First-principles data

c-indium(III) oxide, interstitial fluorine adjacent to the indium vacancy (F(i)–V(In)), In site with 6 O ligands, mean bond length 2.19 Å, net spin moment 1 μB when the charge is -1 and 0 μB when it is -2
functional: HISS
remark: one charge is never the lowest (negative U); the same atoms are lower as another defect; it has rearranged away from the named sites
mass-weighted displacement ΔQ between the charge states (-1/-2): 13.70 amu^½ Å
largest displacement of an atom between the charge states (-1/-2): 2.18 Å

HZO (Pc), oxygen vacancy adjacent to a scandium-on-hafnium substitution (VO–ScHf), 2Hf+2Zr-coordinated O site (mean 2.19 Å), net spin polarization 1 μB in the -2 charge state and 0 μB in the -3 charge state, -3 state taken in its metastable configuration
functional: HSE
remark: the pair isn't bound at some charges
mass-weighted displacement ΔQ between the charge states (-2/-3): 1.85 amu^½ Å
largest displacement of an atom between the charge states (-2/-3): 0.11 Å

B4 zinc(II) oxide, lead-on-zinc substitution (PbZn), spin state with total moment 1 μB for defect charge +1 and 0 μB for defect charge 0
functional: HSE
mass-weighted displacement ΔQ between the charge states (+1/0): 1.89 amu^½ Å
largest displacement of an atom between the charge states (+1/0): 0.22 Å

α-gallium(III) nitride, nitrogen vacancy adjacent to a magnesium-on-gallium substitution (VN–MgGa), spin state with total moment 1 μB for defect charge +1 and 0 μB for defect charge 0
functional: HISS
remark: one charge is never the lowest (negative U)
mass-weighted displacement ΔQ between the charge states (+1/0): 3.67 amu^½ Å
largest displacement of an atom between the charge states (+1/0): 0.27 Å

BN (F-43m), Mn on B's site, net spin 1 μB at charge +1 and 2 μB at charge 0, in a metastable form at charge 0
functional: r²SCAN
remark: a lower electronic state was found
mass-weighted displacement ΔQ between the charge states (+1/0): 1.35 amu^½ Å
largest displacement of an atom between the charge states (+1/0): 0.14 Å

quartz (silicon dioxide) (P3221), interstitial hydrogen adjacent to a phosphorus-on-silicon substitution (H(i)–P(Si)), spin state with total moment 0 μB for defect charge 0 and 1 μB for defect charge -1
functional: HSE
remark: one charge is never the lowest (negative U)
mass-weighted displacement ΔQ between the charge states (0/-1): 5.60 amu^½ Å
largest displacement of an atom between the charge states (0/-1): 0.64 Å

cubic Y2O3 (Ia-3), Ca on Y's site, on the Y site with 6 O neighbours at a mean 2.28 Å, net spin 1 μB at charge 0 and 0 μB at charge -1
functional: HISS
remark: the same atoms are lower as another defect
mass-weighted displacement ΔQ between the charge states (0/-1): 2.90 amu^½ Å
largest displacement of an atom between the charge states (0/-1): 0.17 Å

monoclinic HfO2 (P21/c), N on O's site next to a vacancy of O, on the O site with 3 Hf neighbours at a mean 2.08 Å and the O site with 3 Hf neighbours at a mean 2.08 Å, net spin 0 μB at charge +3 and 1 μB at charge +2, in a metastable form at charge +3
functional: HSE
remark: one charge is never the lowest (negative U)
mass-weighted displacement ΔQ between the charge states (+3/+2): 5.45 amu^½ Å
largest displacement of an atom between the charge states (+3/+2): 0.69 Å

near-interface Zn_Al in an a-Al2O3/a-InGa3Zn2O8 stack, layer: amorphous Al2O3, distance from interface 2: 2.0 Å, bonded atoms: 4 O
functional: HSE
remark: one site in one model; a metastable level; involves a charge at which the stack's own anions bond to each other; not converged with the cell's size; this method missed its lab check; includes rebonding
mass-weighted displacement ΔQ between the charge states (+1/0): 6.9 amu^½ Å

α-aluminum oxide, rhenium-on-aluminum substitution (ReAl), spin state with total moment 1 μB for defect charge +3 and 2 μB for defect charge +2
functional: HISS
mass-weighted displacement ΔQ between the charge states (+3/+2): 1.17 amu^½ Å
largest displacement of an atom between the charge states (+3/+2): 0.12 Å

rutile (titania), iridium-on-titanium substitution (IrTi), spin state with total moment 2 μB for defect charge +3 and 3 μB for defect charge +2
functional: HSE
remark: the spin is unsure; depends on the cell's size
mass-weighted displacement ΔQ between the charge states (+3/+2): 1.28 amu^½ Å
largest displacement of an atom between the charge states (+3/+2): 0.07 Å

monoclinic gallium(III) oxide, potassium-on-gallium substitution (KGa), Ga site with 6 O ligands, mean bond length 2.00 Å, net spin moment 0 μB when the charge is 0 and 1 μB when it is -1
functional: r²SCAN
remark: one charge is never the lowest (negative U)
mass-weighted displacement ΔQ between the charge states (0/-1): 4.70 amu^½ Å
largest displacement of an atom between the charge states (0/-1): 0.55 Å

C (Fd-3m), W on C's site, net spin 0 μB at charge +2 and 1 μB at charge +1
functional: r²SCAN
remark: one charge would lose its carrier to a band
mass-weighted displacement ΔQ between the charge states (+2/+1): 7.15 amu^½ Å
largest displacement of an atom between the charge states (+2/+1): 0.50 Å

diamond-cubic germanium (Fd-3m), vacancy adjacent to substitutional phosphorus (VGe–PGe), spin state with total moment 1 μB for defect charge 0 and 0 μB for defect charge -1
functional: DD-r²SCAN
remark: the spin is unsure; depends on the cell's size
mass-weighted displacement ΔQ between the charge states (0/-1): 2.49 amu^½ Å
largest displacement of an atom between the charge states (0/-1): 0.21 Å

disilicon dinitride oxide (Cmc21), manganese-on-silicon substitution (MnSi), spin state with total moment 3 μB for defect charge 0 and 4 μB for defect charge -1
functional: r²SCAN
mass-weighted displacement ΔQ between the charge states (0/-1): 1.47 amu^½ Å
largest displacement of an atom between the charge states (0/-1): 0.14 Å

α-calcium fluoride, fluorine self-interstitial (F(i)), spin state with total moment 0 μB for defect charge +1 and 1 μB for defect charge 0
functional: HSE
remark: the spin is unsure; may be a broken-symmetry spin state
mass-weighted displacement ΔQ between the charge states (+1/0): 9.32 amu^½ Å
largest displacement of an atom between the charge states (+1/0): 1.62 Å

zircon (ZrSiO4), nitrogen-on-oxygen substitution (NO), total magnetic moment 2 μB for q = +3 and 1 μB for q = +2, metastable configuration at q = +2
functional: HISS
remark: one charge is never the lowest (negative U); the same atoms are lower as another defect
mass-weighted displacement ΔQ between the charge states (+3/+2): 3.62 amu^½ Å
largest displacement of an atom between the charge states (+3/+2): 0.57 Å

hexagonal germania, sulfur-on-oxygen substitution (SO), total magnetic moment 0 μB for q = +2 and 1 μB for q = +1, metastable configuration at q = +1
functional: r²SCAN
remark: it has rearranged away from the named sites; the same atoms are lower as another defect
mass-weighted displacement ΔQ between the charge states (+2/+1): 7.89 amu^½ Å
largest displacement of an atom between the charge states (+2/+1): 0.47 Å

tetragonal rutile stannic oxide, phosphorus-on-oxygen substitution (PO), spin state with total moment 1 μB for defect charge +4 and 0 μB for defect charge +3
functional: HSE
remark: it has rearranged away from the named sites; one charge is never the lowest (negative U); the same atoms are lower as another defect; an unsure charge correction
mass-weighted displacement ΔQ between the charge states (+4/+3): 1.54 amu^½ Å
largest displacement of an atom between the charge states (+4/+3): 0.09 Å

β-silicon nitride, interstitial hydrogen adjacent to the nitrogen vacancy (H(i)–V(N)), N site with 3 Si ligands, mean bond length 1.73 Å, net spin moment 0 μB when the charge is +2 and 1 μB when it is +1
functional: HISS
remark: one charge is never the lowest (negative U)
mass-weighted displacement ΔQ between the charge states (+2/+1): 3.00 amu^½ Å
largest displacement of an atom between the charge states (+2/+1): 0.66 Å

zinc-blende indium(III) phosphide (F-43m), bismuth-on-indium substitution (BiIn), spin state with total moment 1 μB for defect charge +1 and 0 μB for defect charge 0
functional: DD-r²SCAN
mass-weighted displacement ΔQ between the charge states (+1/0): 1.46 amu^½ Å
largest displacement of an atom between the charge states (+1/0): 0.06 Å

4H-silicon carbide, silicon vacancy adjacent to a chlorine-on-carbon substitution (VSi–ClC), hk configuration, C(h) and Si(k) sites, total magnetic moment 1 μ_B for q = 0 and 0 μ_B for q = -1
functional: HISS
mass-weighted displacement ΔQ between the charge states (0/-1): 0.84 amu^½ Å
largest displacement of an atom between the charge states (0/-1): 0.08 Å

zinc-blende CdTe (F-43m), F on Te's site, net spin 1 μB at charge 0 and 0 μB at charge -1
functional: HISS
remark: one charge is never the lowest (negative U); it has rearranged away from the named sites
mass-weighted displacement ΔQ between the charge states (0/-1): 10.50 amu^½ Å
largest displacement of an atom between the charge states (0/-1): 0.62 Å

diamond cubic silicon (Fd-3m), substitutional zinc adjacent to substitutional nitrogen (ZnSi–NSi), spin state with total moment 1 μB for defect charge 0 and 0 μB for defect charge -1
functional: HSE
mass-weighted displacement ΔQ between the charge states (0/-1): 3.06 amu^½ Å
largest displacement of an atom between the charge states (0/-1): 0.34 Å

extra carbon atom in an interstitial position near the SiO2/SiC(1-100) boundary (4H polytype), 1.1 Å into amorphous SiO2 from interface 1, bonded to 1 C + 1 O at charge +2 and to 1 O + 2 Si at charge -2
functional: HSE
remark: one site in one model; includes a wider rearrangement of the stack; its rebonding leaves an atom further out short of a bond; the defect moves or rebonds away from this site; its depth differs with its charge; this method missed its lab check; includes rebonding
mass-weighted displacement ΔQ between the charge states (+2/+1): 31.0 amu^½ Å

rock-salt magnesia, zirconium-on-magnesium substitution (ZrMg), spin state with total moment 1 μB for defect charge +1 and 2 μB for defect charge 0
functional: HISS
mass-weighted displacement ΔQ between the charge states (+1/0): 1.11 amu^½ Å
largest displacement of an atom between the charge states (+1/0): 0.11 Å

interstitial oxygen near the interface between amorphous Al2O3 and the underlying amorphous InGaZn4O7, a-InGaZn4O7 at 6.7 Å from interface 1, charge state +2: 2 O, charge state -2: 1 Ga + 1 In + 2 Zn
functional: HSE
remark: one site in one model; the glass itself may hold the carrier; this method missed its lab check; includes rebonding
mass-weighted displacement ΔQ between the charge states (+2/0): 17.7 amu^½ Å

near-interface arsenic vacancy in the Al2O3/Ga-terminated GaAs(001) stack, at 1.7 Å into GaAs off interface 1, the cation-terminated GaAs (001) upper face bordering Al2O3, with bonds to 4 Ga
functional: HSE
remark: one site in one model; the defect moves or rebonds away from this site; includes a wider rearrangement of the stack; a lower state of another sort isn't counted; not converged with the cell's size; this method missed its lab check; includes rebonding
mass-weighted displacement ΔQ between the charge states (+1/-1): 42.8 amu^½ Å

antiferrodistortive STO, molybdenum-on-titanium substitution (MoTi), spin state with total moment 2 μB for defect charge 0 and 3 μB for defect charge -1
functional: HISS
remark: depends on the cell's size; may include a distortion of the host itself
mass-weighted displacement ΔQ between the charge states (0/-1): 1.89 amu^½ Å
largest displacement of an atom between the charge states (0/-1): 0.11 Å

zinc-blende ZnS, phosphorus-on-sulfur substitution (PS), spin state with total moment 0 μB for defect charge +3 and 1 μB for defect charge +2
functional: DD-r²SCAN
remark: it has rearranged away from the named sites; one charge is never the lowest (negative U)
mass-weighted displacement ΔQ between the charge states (+3/+2): 8.37 amu^½ Å
largest displacement of an atom between the charge states (+3/+2): 0.69 Å

interstitial H near the interface of SiO2 on relaxed Si0.25Ge0.75(001), Si0.25Ge0.75 side of interface 1, 0.4 Å in, coordinated by 2 Si when charged +1 and by 1 Si when charged -1
functional: HSE
remark: one site in one model; its rebonding leaves an atom further out short of a bond; this method missed its lab check; includes rebonding
mass-weighted displacement ΔQ between the charge states (+1/-1): 7.3 amu^½ Å

monoclinic zirconium dioxide, gallium-on-zirconium substitution (GaZr), total magnetic moment 2 μB for q = +1 and 1 μB for q = 0, metastable configuration at q = +1
functional: HISS
remark: the same atoms are lower as another defect
mass-weighted displacement ΔQ between the charge states (+1/0): 2.83 amu^½ Å
largest displacement of an atom between the charge states (+1/0): 0.17 Å